Simulation summary

We ran r²SCAN+D3(BJ) on Sn2HfSe6 [R-3] (remark: without LO-TO splitting) and found that its top zone-centre optical mode is 240 cm-1.

We ran r2SCAN on BiGaO4 [Cmmm] (+6.75% [100]/[001] shear strain) (remark: doubtful: differences from other cells or methods may come from unequal k-meshes, smearings or other settings; without LO-TO splitting) and found that its top zone-centre optical mode is 709 cm-1.